Calculated properties

Ti3VSi2Ge2 in Pmmm, orthorhombic, under -1.6% of biaxial strain in the (001) plane (on the ordered crystal's own axes)
functional: DFT (PBE)
N(E) within ~0.4 eV of E_F: 0.684 states/eV per atom

In4Se3S in Pm
functional: DFT-LDA
remark: doubtful: the gap is so narrow that the bands may be inverted
harmonic mean of the directional hole effective masses: 0.088 m0

GeSiO4 in C2221, orthorhombic, (110) surface, 5.1 Å film
functional: DFT (PBE)
mean NN distance: 1.668 Å
slab thickness d between the centres of the outermost atoms: 2.378 Å
shortest interatomic distance d_min: 1.633 Å

Al5P2As3 in I-4m2, tetragonal, (100) surface, 4.0 Å film
functional: hybrid DFT (HSE06)
CBM depth below vacuum: 3.35 eV